{"formula": "an extra Ni atom in hydrogenated amorphous silicon carbonitride (SiCN:H) with 21% H", "case": "Fermi level at mid-gap", "xc": "r2SCAN meta-GGA", "remark": "not checked against measurements; the glass is a bond-switching model; the guest binds to a flaw of the glass in some cells", "preferred charge state [e]": 0.00}
{"formula": "one extra Zn atom in a BPSG network with three B and two P to every 14 Si", "case": "EF − E_VBM = Eg/2", "xc": "r2SCAN meta-GGA", "remark": "not checked against measurements; the glass is a bond-switching model; no lower charge was tried", "preferred charge state [e]": 0.00}
{"formula": "SiC", "sg": "P63mc", "case": "interstitial Ni at the C core of the basal 90° Shockley partial, 4H polytype, Burgers vector 1/3⟨1-100⟩, line along ⟨11-20⟩, glide plane (0001), core structure: glide set, with the single-period reconstruction, one defect per 12.3 Å of line", "xc": "HSE06 on r²SCAN geometries", "remark": "not checked against measurements", "most stable charge state at the dislocation core with the Fermi level at mid-gap [e]": 0.00, "lowest-formation-energy charge state in the bulk crystal, EF at midgap [e]": 0.00, "ε(+2/+1) − E_VBM in the bulk [eV]": 0.38, "ε(+1/0) − E_VBM in the bulk [eV]": 0.70}
{"formula": "Pd_i in amorphous HfO2", "case": "EF − E_VBM = Eg/2", "xc": "r2SCAN meta-GGA", "remark": "not checked against measurements; a learned potential made the glass", "preferred charge state [e]": 0.00}
{"formula": "interstitial Co atom in a-SiOₓ (x = 1.5)", "case": "EF − E_VBM = Eg/2", "xc": "HSE06 on r²SCAN geometries", "remark": "not checked against measurements; the glass is a bond-switching model; no lower charge was tried", "preferred charge state [e]": 0.00}
{"formula": "GaP", "sg": "F-43m", "case": "As on Ga's site at the Ga core of the 90° Shockley partial, Burgers vector 1/6⟨112⟩, line along ⟨110⟩, glide plane (111), core structure: glide set, with the double-period reconstruction, one defect per 15.4 Å of line", "xc": "HSE06 on r²SCAN geometries", "remark": "not checked against measurements", "most stable charge state at the dislocation core with the Fermi level at mid-gap [e]": 2, "lowest-formation-energy charge state in the bulk crystal, EF at midgap [e]": 1, "ε(+2/+1) − E_VBM in the bulk [eV]": 0.80, "ε(+1/0) − E_VBM in the bulk [eV]": 1.19, "ε(0/-1) − E_VBM in the bulk [eV]": 2.19}
{"formula": "cubic aluminum phosphide AlP", "sg": "F-43m", "case": "Si substituting for P at the Al core of a 30° Shockley partial, Burgers vector 1/6⟨112⟩, line along ⟨110⟩, glide plane (111), core structure: glide set, with its core atoms paired along the line, one defect per 15.5 Å of line", "xc": "HSE06 on r²SCAN geometries", "remark": "not checked against measurements", "thermodynamically stable defect charge state at the core, EF at 55% of the band gap above the VBM [e]": 1, "lowest-formation-energy charge state in the bulk crystal, EF − EV = 55% of Eg [e]": -1, "ε(+1/0) − E_VBM in the bulk [eV]": 0.20, "ε(0/-1) − E_VBM in the bulk [eV]": 0.69}
{"formula": "Ti_i in amorphous Al3O3N", "case": "EF − E_VBM = Eg/2", "xc": "r²SCAN+rVV10 on r²SCAN geometries", "remark": "not checked against measurements; a learned potential made the glass", "preferred charge state [e]": 3}
{"formula": "single Mo impurity atom in low-density glassy SiO2", "case": "EF − E_VBM = Eg/2", "xc": "DD-PBE0 on r²SCAN geometries", "remark": "not checked against measurements; the glass is a bond-switching model; a higher charge may be more stable", "preferred charge state [e]": 1}
{"formula": "Ir_i in amorphous GeSe2", "case": "EF − E_VBM = Eg/2", "xc": "r2SCAN meta-GGA", "remark": "not checked against measurements; a learned potential made the glass; the guest binds to a flaw of the glass in some cells", "preferred charge state [e]": 0.00}
{"formula": "Ti_i in amorphous Si2N2O", "case": "EF − E_VBM = Eg/2", "xc": "DD-PBE0 on r²SCAN geometries", "remark": "not checked against measurements; a learned potential made the glass; the guest binds to a flaw of the glass in some cells", "preferred charge state [e]": 1}
{"formula": "one Fe interstitial in carbon-doped oxide (SiCOH) with one in four bridges being CH2", "case": "EF − E_VBM = Eg/2", "xc": "DD-PBE0 on r²SCAN geometries", "remark": "not checked against measurements; the glass is a bond-switching model", "preferred charge state [e]": 0.00}
{"formula": "Rh_i in amorphous ZrSiO4", "case": "EF − E_VBM = Eg/2", "xc": "HSE06 on r²SCAN geometries", "remark": "not checked against measurements; a learned potential made the glass", "preferred charge state [e]": 1}
{"formula": "cubic gallium arsenide GaAs", "sg": "F-43m", "case": "substitutional Sb on the As site at the As-core 90° Shockley partial, Burgers vector 1/6⟨112⟩, line along ⟨110⟩, glide plane (111), core structure: glide set, with the double-period reconstruction, one defect per 16.0 Å of line", "xc": "HSE06 on r²SCAN geometries", "remark": "not checked against measurements", "most stable charge state at the dislocation core with the Fermi level at mid-gap [e]": 0.00, "lowest-formation-energy charge state in the bulk crystal, EF at midgap [e]": 0.00, "charge transition level ε(0/-3) at the dislocation core, relative to the bulk VBM [eV]": 0.99}
{"formula": "W_i in amorphous Zr2Al2O7", "case": "EF − E_VBM = Eg/2", "xc": "PBEsol on r²SCAN geometries", "remark": "not checked against measurements; a learned potential made the glass", "preferred charge state [e]": 5}
{"formula": "an extra Cs atom in amorphous La2O3", "case": "Fermi level at mid-gap", "xc": "r²SCAN+rVV10 on r²SCAN geometries", "remark": "not checked against measurements; a learned potential made the glass", "preferred charge state [e]": 1}
{"formula": "hexagonal zinc oxide ZnO", "sg": "P63mc", "case": "vacant oxygen site at a threading dislocation of mixed edge and screw character (Burgers vector a+c), b = 1/3⟨11-23⟩, line direction [0001], slip plane (1-100), lowest-energy core found, one defect every 10.4 Å along the line", "xc": "HSE06 on r²SCAN geometries", "remark": "not checked against measurements", "most stable charge state at the dislocation core with the Fermi level at mid-gap [e]": 2, "lowest-formation-energy charge state in the bulk crystal, EF at midgap [e]": 2, "charge transition level ε(+2/0) at the dislocation core, relative to the bulk VBM [eV]": 2.18, "ε(+2/0) − E_VBM in the bulk [eV]": 1.62}
{"formula": "cubic Ge", "sg": "Fd-3m", "case": "F interstitial at the 90° Shockley partial dislocation, Burgers vector 1/6⟨112⟩, line along ⟨110⟩, glide plane (111), core structure: glide set, with the single-period reconstruction, one defect per 16.1 Å of line", "xc": "HSE06 on r²SCAN geometries", "remark": "not checked against measurements; an electronic state is unsure", "most stable charge state at the dislocation core with the Fermi level at mid-gap [e]": -1, "lowest-formation-energy charge state in the bulk crystal, EF at midgap [e]": -1, "charge transition level ε(+1/-1) at the dislocation core, relative to the bulk VBM [eV]": 0.23, "ε(+1/-1) − E_VBM in the bulk [eV]": 0.14}
{"formula": "an extra La atom in amorphous La2Si2O7", "case": "Fermi level at mid-gap", "xc": "r2SCAN meta-GGA", "remark": "not checked against measurements; a learned potential made the glass", "preferred charge state [e]": 3}
{"formula": "cubic Si", "sg": "Fd-3m", "case": "H interstitial at the 90° Shockley partial dislocation, Burgers vector 1/6⟨112⟩, line along ⟨110⟩, glide plane (111), core structure: glide set, with the single-period reconstruction, one defect per 15.4 Å of line", "xc": "HSE06 on r²SCAN geometries", "remark": "not checked against measurements", "most stable charge state at the dislocation core with the Fermi level at mid-gap [e]": 0.00, "lowest-formation-energy charge state in the bulk crystal, EF at midgap [e]": 1, "charge transition level ε(+1/0) at the dislocation core, relative to the bulk VBM [eV]": 0.39, "charge transition level ε(0/-1) at the dislocation core, relative to the bulk VBM [eV]": 0.78, "ε(+1/-1) − E_VBM in the bulk [eV]": 0.81}
{"formula": "Na_i in amorphous HfO2", "case": "EF − E_VBM = Eg/2", "xc": "HSE06 on r²SCAN geometries", "remark": "not checked against measurements; a learned potential made the glass", "preferred charge state [e]": 1}
{"formula": "Mn_i in amorphous InGaZnO4", "case": "EF − E_VBM = Eg/2", "xc": "DD-PBE0 on r²SCAN geometries", "remark": "not checked against measurements; a learned potential made the glass", "preferred charge state [e]": 3}
{"formula": "Mo_i in amorphous La2Si2O7", "case": "EF − E_VBM = Eg/2", "xc": "HSE06 on r²SCAN geometries", "remark": "not checked against measurements; a learned potential made the glass; a higher charge may be more stable", "preferred charge state [e]": 4}
{"formula": "W_i in amorphous GeSe", "case": "EF − E_VBM = Eg/2", "xc": "PBEsol on r²SCAN geometries", "remark": "not checked against measurements; a learned potential made the glass; no lower charge was tried", "preferred charge state [e]": 0.00}
{"formula": "an extra Ga atom in amorphous Ta3N5", "case": "Fermi level at mid-gap", "xc": "r2SCAN meta-GGA", "remark": "not checked against measurements; a learned potential made the glass", "preferred charge state [e]": 3}
{"formula": "extra antimony atom in organosilicate glass (SiCOH) with one methyl group per three Si", "case": "EF − E_VBM = Eg/2", "xc": "DD-PBE0 on r²SCAN geometries", "remark": "not checked against measurements; the glass is a bond-switching model", "preferred charge state [e]": 0.00}
{"formula": "an extra Au atom in fluorosilicate glass (SiOF) with 7% F", "case": "Fermi level at mid-gap", "xc": "r²SCAN+rVV10 on r²SCAN geometries", "remark": "not checked against measurements; the glass is a bond-switching model", "preferred charge state [e]": 1}
{"formula": "one Au interstitial in carbon-doped oxide (SiCOH) with one in four bridges being CH2", "case": "EF − E_VBM = Eg/2", "xc": "r²SCAN+rVV10 on r²SCAN geometries", "remark": "not checked against measurements; the glass is a bond-switching model; no lower charge was tried", "preferred charge state [e]": -1}
{"formula": "Rh_i in amorphous Nb2O5", "case": "EF − E_VBM = Eg/2", "xc": "DD-PBE0 on r²SCAN geometries", "remark": "not checked against measurements; a learned potential made the glass", "preferred charge state [e]": 3}
{"formula": "cubic indium phosphide InP", "sg": "F-43m", "case": "substitutional Be on the In site at the In core of the undissociated 60° dislocation, Burgers vector 1/2⟨110⟩, line along ⟨110⟩, glide plane (111), core structure: glide set, with a 5/7 ring and a single period, one defect per 16.7 Å of line", "xc": "HSE06 on r²SCAN geometries", "remark": "not checked against measurements", "most stable charge state at the dislocation core with the Fermi level at mid-gap [e]": -1, "lowest-formation-energy charge state in the bulk crystal, EF at midgap [e]": -1}
{"formula": "single Rh impurity atom in H-free SiOC glass with 9% C", "case": "EF − E_VBM = Eg/2", "xc": "HSE06 on r²SCAN geometries", "remark": "not checked against measurements; the glass is a bond-switching model", "preferred charge state [e]": 0.00}
{"formula": "Ga_i in amorphous ZrO2", "case": "EF − E_VBM = Eg/2", "xc": "PBEsol on r²SCAN geometries", "remark": "not checked against measurements; a learned potential made the glass", "preferred charge state [e]": 3}